Simulation summary

[r2SCAN+U] Ca3Fe2TiO8 (P2_1): electron effective mass along the b axis = 2.3 m0